Calculated properties

compound & space group & system & lab value & functional & remark & result \\
\hline
ZnIn2Te4 & I-4 & - & smallest direct gap 1.87 eV (reflectivity) & hybrid DFT (HSE06) & - & calculated E$_g$ (direct) 1.69 eV \\
Ti2In2N & R-3m & - & - & DFT (PBEsol) & - & formation enthalpy -0.93 eV/atom \\
Rb$_2$HgSnS$_4$ & C2, monoclinic & - & - & hybrid DFT (HSE06) & - & formation enthalpy -0.83 eV/atom \\
WN2 & Fd-3m & (100) surface & - & DFT (r2SCAN) & may be polar & specific surface energy 2.16 J m-2 \\
Cu$_2$CdSiSe$_2$S$_2$ & C2, monoclinic & (100) slab & - & the study of adsorption in HSE06+D4 (starting from r²SCAN's structures) & - & adsorption energy of hydrogen from HSE06 with the D4 dispersion correction 1.41 eV \\
BaNiSn$_3$ & I4mm, tetragonal & - & - & DFT (r2SCAN) & - & total magnetic moment per atom 0.00 μB/atom \\
Sm$_4$Mg$_3$Al & R$\bar{3}$m, rhombohedral & (0001) slab & - & DFT (r2SCAN) & - & work function φ 3.10 eV \\
InGaO$_2$ & Pbca, orthorhombic & (011) slab & - & DFT (r2SCAN) & - & specific surface energy 0.34 J m-2 \\